Calculated properties

Formula; System; Functional; Remark; Result
α-cristobalite SiO2(101) with single silanols (one OH per surface Si) at 4.9 per nm²; "reaction O-WCl4* + BEt3 → O-WEtCl3* + BEt2Cl (ligand swap with a co-reactant; following O-H* + WCl5 → O-WCl4* + HCl; the grafted W is bonded to one O and one OH of the surface), 1.63 nm² surface cell"; r²SCAN+rVV10; "not checked against measurements; the reference surface relaxed to a lower form"; "precursor-state adsorption energy before reaction (negative = bound) -0.61 eV; reaction energy with both reactants and products at infinite separation 0.09 eV; reaction energy ΔE, separated reactants → separated products, at the most favorable site found -0.02 eV; reaction energy excluding product desorption (separated reactants to adsorbed products) -0.18 eV; desorption energy of the volatile product 0.27 eV"
Ge(110), with one F on each top Ge atom; "etch step (*Ge)GeF3 + H(g) → *Ge• + GeHF3(g) (H• breaking the last Ge-Ge back bond; once the site has reacted with 2 F2), 1.36 nm² cell"; rev-vdW-DF2//r²SCAN+rVV10; not checked against measurements; adsorption energy of the unreacted molecule (negative = exothermic) -0.05 eV